A Zn atom (with a share of the trapped electrons; neighbours O at 1.96, 2.04 and 2.07 Å; nearest metal Zn at 2.36 Å; 3.18 Å from the defect) at interstitial H (charge -1; as a hydroxyl; nearest metals Zn at 2.3 Å, In at 2.5 Å, Ga at 2.8 Å, In at 3.0 Å and Zn at 3.2 Å) in amorphous 5:1:6 indium-gallium-zinc oxide was studied in DFT (r2SCAN) (remark: a learned potential made the glass; it may ionize in a larger cell; metals trap two of the electrons, and in HSE06 such forms are almost never as stable as charge +1; includes a lasting rearrangement of the glass), where its gain of s electrons in the atom's sphere (relative to the same atom without the defect) equals 0.09.
Within DFT (r2SCAN), Cl trapped at a vacancy of N in MoN (Pnma) (Cl next to 6 Mo and 7 N) is found to have a vibrational energy ħω of Cl in the fixed host (lowest of three modes) of 43 meV, a vibrational energy ħω of Cl in the fixed host (middle of three modes) of 49 meV and a vibrational energy ħω of Cl in the fixed host (highest of three modes) of 50 meV.